Formula	Symmetry	Case	Functional	Computed widest gap near the Fermi level [eV]	Computed gap between filled and empty levels [eV]
ordered MgS0.25Se0.75	R3m, rhombohedral	Cl replacing Se (site 1 of 3), 1 in 12	MS2	3.094	0.000
ordered In0.4Al0.6Sb	Cm, monoclinic	neutral In on the Al site (site 1 of 3), 30-atom cell	PBE0@PBE	1.466	1.466